{"formula": "Hf3S2Se3Te", "sg": "No. 8", "case": "two-dimensional (2D) nanosheet, layer count 2", "xc": "HSE06+D3", "cleavage energy [J/m2]": 0.24}
{"formula": "Y4Ga3Al", "sg": "No. 25", "case": "neutral Al(Y) defect (next to 2 Al and 5 Ga), 32 atoms/cell", "xc": "OFR2", "density of states within about 0.4 eV of the Fermi level [states/eV per atom]": 0.722}
{"formula": "InNbO4", "sg": "No. 13", "case": "Cd(In) defect, 1 of 4 replaced", "xc": "vdW-DF2", "net spin moment of the cell [μB]": 1, "largest spin moment on one atom [μB]": 0.135}
{"formula": "Pt5PdNi6", "sg": "No. 71", "xc": "DFT-PBEsol", "volume [Å³/atom]": 12.8}
{"formula": "Nb3S4", "sg": "No. 164", "xc": "r2SCAN+D3(BJ)", "lattice constant a [Å]": 3.286, "lattice constant c [Å]": 12.67, "density [g/cm³]": 5.705, "mean distance to the nearest neighbour [Å]": 2.482, "mean spacing of the layers [Å]": 12.67}
{"formula": "EuVO4(001) surface", "sg": "No. 88", "case": "5.7 Å thick film", "xc": "DFT-HSE06", "net magnetic moment [μB/atom]": 1.00}
{"formula": "AuI", "sg": "C2/m", "case": "sheet, 4 layers", "xc": "MS0", "remark": "doubtful", "hole mass (harmonic mean over directions) [m_e]": 0.251}
{"formula": "V2AlF9", "sg": "No. 164", "case": "Mn(V) defect, 1 of 6 replaced", "xc": "WC", "net spin moment of the cell [μB]": 14, "largest spin moment on one atom [μB]": 4.437}
{"formula": "palmierite-type Sr3V2O8", "xc": "DFT-r2SCAN", "remark": "doubtful", "hole mass (harmonic mean over directions) [m_e]": 2.172}
{"formula": "Li5AlS4", "sg": "No. 11", "case": "neutral Al(S) defect (site 2 of 3), 40 atoms/cell", "xc": "DD-RSH-CAM", "computed gap between filled and empty levels [eV]": 2.123, "net spin moment of the cell [μB]": 1, "largest spin moment on one atom [μB]": 0.225}
{"formula": "In5AsSb4", "sg": "No. 8", "case": "neutral In(Sb) defect (site 2 of 4), 30-atom cell, μi = μi(pure element)", "xc": "DFT (LDA)", "remark": "doubtful: it includes the strain energy of another functional's geometry", "formation energy [eV]": 1.30}
{"formula": "Ca4CuAg3Co2O4S4", "sg": "C222", "xc": "MACE-MPA-0 (machine-learned potential)", "volume [Å³/atom]": 15.7}
{"formula": "UPt(11-20) surface", "sg": "No. 166", "case": "7.1 Å thick film", "expt.": "bulk UPt (phase not stated): band gap = 0 eV (a metal, no gap)", "xc": "DFT (LDA)", "computed band gap [eV]": 0.00}
{"formula": "Ti6Ga2O", "sg": "Fm-3m", "case": "(111) surface, 4.6 Å film", "xc": "DFT-r2SCAN", "mean distance to the nearest neighbour [Å]": 2.220, "distance between the film's outermost nuclei [Å]": 2.439, "shortest distance between two atoms [Å]": 2.038}
{"formula": "Fe(111) surface", "sg": "No. 225", "case": "5.9 Å thick film", "xc": "rMS-RPBEl", "remark": "doubtful", "net magnetic moment [μB/atom]": 2.81}
{"formula": "Sc3Zr", "case": "(0001) film, about 8 Å thick, with Y for the outermost Sc", "xc": "HSE12s", "work function [eV]": 3.81}
{"formula": "Ta2VSi2", "sg": "No. 127", "case": "Hf(V) defect, 1 of 6 replaced", "xc": "DFT-PBEsol", "density of states within about 0.4 eV of the Fermi level [states/eV per atom]": 0.623}
{"formula": "NiIn4", "sg": "No. 166", "case": "Zn(In) defect (12-fold site), 1 of 28 replaced", "xc": "DFT-PBEsol", "density of states within about 0.4 eV of the Fermi level [states/eV per atom]": 0.447}
{"formula": "GeRhTe3", "sg": "R-3", "case": "sheet, 3 layers", "xc": "rVV10", "cleavage energy [J/m2]": 0.45}
{"formula": "Zr5Ga2C3", "sg": "C2/m", "case": "Zn substituting for Ga, 1 in 6", "xc": "DFT-r2SCAN", "lattice constant a [Å]": 5.778, "lattice constant b [Å]": 3.338, "lattice constant c [Å]": 16.98, "mean distance from the doped site to its 12 nearest neighbours [Å]": 3.179, "change in volume per atom [%]": 0.137}
{"formula": "Ga7As5Sb2", "sg": "No. 8", "case": "S(Sb) defect (site 1 of 2), 1 of 6 replaced", "xc": "DFT-HSE06", "remark": "doubtful", "substitution energy [eV]": -0.12}
{"formula": "FrRbMnF6(110) surface", "sg": "No. 216", "case": "9.4 Å thick film", "xc": "DFT-r2SCAN", "ionization energy [eV]": 7.71}
{"formula": "TiAg3Zn12", "sg": "P4/mmm", "xc": "DFT-r2SCAN", "density of states within about 0.4 eV of the Fermi level [states/eV per atom]": 0.275}
{"formula": "Ba2NiSbO6", "sg": "No. 225", "xc": "DFT-r2SCAN", "volume [Å³/atom]": 12.9}
{"formula": "Cu2CdSiS4(100) surface", "sg": "No. 121", "case": "8.1 Å thick film", "xc": "DFT (LDA)", "surface energy [J/m2]": 1.10}
{"formula": "Ti2Ta4Nb", "sg": "P-1", "case": "(010) surface, 18.3 Å film", "xc": "DFT-r2SCAN", "work function [eV]": 4.04}
{"formula": "Ti2Se(110) surface", "sg": "No. 12", "case": "9.8 Å thick film", "xc": "r2SCAN+SOC", "density of states within about 0.2 eV of the Fermi level [states/eV per atom]": 0.904}
{"formula": "Ge6Si5C", "sg": "No. 6", "case": "P(Ge) defect (site 2 of 6), 1 of 12 replaced", "xc": "DFT (LDA)", "remark": "doubtful: it includes the strain energy of another functional's geometry", "substitution energy [eV]": -0.18}
{"formula": "BeP2", "sg": "C2/c", "case": "(001) surface, 11.2 Å film", "xc": "DFT-r2SCAN", "electron affinity [eV]": 3.71}
{"formula": "DyAsO4", "sg": "No. 141", "xc": "TASK", "density of states within about 0.4 eV of the Fermi level [states/eV per atom]": 0.559, "spin polarisation near the Fermi level [%]": -100, "largest spin moment on one atom [μB]": 4.813}
{"formula": "MoNiAs", "sg": "No. 189", "xc": "PET-OMat-S (machine-learned potential)", "remark": "without LO-TO splitting", "highest zone-center phonon frequency [cm-1]": 284}
{"formula": "YTaAl(100) surface", "sg": "No. 129", "case": "4.1 Å thick film", "xc": "PET-OMAD-S (machine-learned potential)", "surface energy [J/m2]": 1.59}